DFT results

[r2SCAN + dilute-defect thermodynamics] Ni2Si in Pnma, Ni-rich by 0.2 at.% (remark: this method missed its lab check on diffusion in compounds; a lower path may exist): Q_eff (Si vacancy, ∥ c, 300 °C), formation plus migration = 2.84 eV, effective activation energy for diffusion along c via the Ni antisite-vacancy pair at 300 °C (formation + migration) = 2.82 eV, effective diffusion activation energy parallel to c at 300 °C, divacancy mechanism, including formation and migration terms = 2.54 eV
[PBE0-D3(BJ)//ωB97X-D3(BJ)] gas-phase dissociation SiH2Ph → SiH2 + Ph (remark: not checked against measurements): dissociation energy at 0 K = 3.40 eV
[PBE0-D3(BJ)] gaseous CuCl(SMe2): central-atom-to-ligand Cu-Cl distance = 2.069 Å, central-atom-to-ligand Cu-S distance = 2.140 Å, IAO atomic charge at the Cu center = 0.49 e, Bader partial charge on the Cu centre = 0.47 e
[B2GP-PLYP-D3(BJ)//ωB97X-D3(BJ)] electron-impact fragmentation of SbHCl2 gas into the cation SbHCl⁺ and the atomic anion Cl⁻ (remark: not checked against measurements): reaction threshold energy from thermochemistry at 0 K = 8.17 eV
[r2SCAN] a-In-Ga-O (cation ratio In:Ga = 1:1), O atom (bonded to 3 In and 1 Ga; 3.34 Å from the defect) at interstitial H (charge +1; as a hydroxyl; nearest metals In at 2.7 Å, In at 2.7 Å, In at 2.9 Å, Ga at 2.9 Å and In at 3.0 Å) (remark: not checked against measurements; a learned potential made the glass; without the cell's charged background, about 0.2 eV higher per unit of positive charge; with the core hole its sign may differ): initial-state O 1s binding energy relative to the average for oxygen in the defect-free film = 0.68 eV, initial-state chemical shift of the O 1s XPS binding energy from the same atom's defect-free value = 0.04 eV
[LAK on r2SCAN geometries] amorphous InGaZnO_x (In/Ga/Zn molar ratio 4/1/1), O atom (bonded to 3 In and 1 Ga at 1.87 to 2.28 Å), quenched, defect-free, sample ID 2 (remark: such values missed their lab check; a learned potential made the glass): electric quadrupole coupling constant C_Q of the O-17 nucleus = 3.24 MHz
[PBEsol] isolated Ru adatom on Mo(110) (remark: the same calculation in r2SCAN+rVV10 missed its lab check on barriers): E_a for hopping along the fast-diffusion direction = 0.747 eV
[PBEsol on rescaled r2SCAN geometries] IrSi in Pnma, free-standing 0.63 nm thick (001) film, 8 atomic layers thick, Si surface and Ir subsurface layers on each side, 0.89 Å apart before relaxation: N(E_F) = 0.403 states/(eV atom)